Computed values

| Crystal | Space group | System | Method | Result |
|---|---|---|---|---|
| cubic TiCr2 | Fd-3m, cubic | +0.5% [111] uniaxial strain | AM05 | density of states within about 0.2 eV of the Fermi energy 0.544 states/eV per atom |
| rhombohedral BaNi3 | R-3m, rhombohedral | -2% [0001] uniaxial strain | WC | density of states within about 0.2 eV of the Fermi energy 0.938 states/eV per atom; mean Fermi speed 2.723 10⁵ m/s |
| orthorhombic ZrCu2Ni2Ga | Imm2, orthorhombic | biaxially strained by +1% in the (001) plane | r2SCAN+SOC | density of states within about 0.2 eV of the Fermi energy 0.698 states/eV per atom |
| hexagonal Mg7Sb | P-6m2, hexagonal | - | r2SCAN | density of states within about 0.2 eV of the Fermi energy 0.317 states/eV per atom |
| LaRhGe | P-6m2 | on the lattice of LaNiGe | LDA | density of states within about 0.2 eV of the Fermi energy 0.891 states/eV per atom; mean Fermi speed 3.451 10⁵ m/s |
| monoclinic Ta2VCo2Mo | C2/m, monoclinic | - | WC | density of states within about 0.2 eV of the Fermi energy 1.306 states/eV per atom |
| orthorhombic NbMo | Cmmm, orthorhombic | - | LAK | density of states within about 0.2 eV of the Fermi energy 0.717 states/eV per atom; mean Fermi speed 6.698 10⁵ m/s |
| trigonal Cr2MoVN4 | P3m1, trigonal | biaxially strained by +0.8% in the (0001) plane | LDA | density of states within about 0.2 eV of the Fermi energy 0.566 states/eV per atom |
| tetragonal PtHg2Zn3 | P4/mmm, tetragonal | - | LDA | density of states within about 0.2 eV of the Fermi energy 0.313 states/eV per atom |
| orthorhombic Hf3MoN4 | Pmm2, orthorhombic | - | HSE03+SOC | density of states within about 0.2 eV of the Fermi energy 0.305 states/eV per atom |
| AlB2-type HfB2 | - | biaxially strained by +0.75% in the (10-10) plane | OFR2 | density of states within about 0.2 eV of the Fermi energy 0.095 states/eV per atom; strain energy E_s 1.936 meV atom⁻¹; direction-averaged in-plane stress σ_ip (positive for tension) 4.549 GPa |
| Zr2Ru3In | P4/mmm | - | r2SCAN+rVV10 | density of states within about 0.2 eV of the Fermi energy 0.374 states/eV per atom |
| tetragonal CaAu4ZnIn | I-4m2, tetragonal | - | PBEsol | density of states within about 0.2 eV of the Fermi energy 0.368 states/eV per atom; shear modulus (VRH average) 23.62 GPa; Young's modulus (Voigt–Reuss–Hill average) 65.95 GPa; C11 140.0 GPa; C12 104.6 GPa; C13 71.63 GPa |
| TaRuCoMg | F-43m | on the lattice of TaRuCoZn | HSE06 | density of states within about 0.2 eV of the Fermi energy 0.153 states/eV per atom; highest spin moment of any atom 1.106 μ_B |
| orthorhombic NiAl | Amm2, orthorhombic | lattice parameters set to AgAl values | r2SCAN | density of states within about 0.2 eV of the Fermi energy 0.550 states/eV per atom |
| MgRuPtAl | F-43m | - | r2SCAN+SOC | density of states within about 0.2 eV of the Fermi energy 0.297 states/eV per atom; mean Fermi speed 8.097 10⁵ m/s |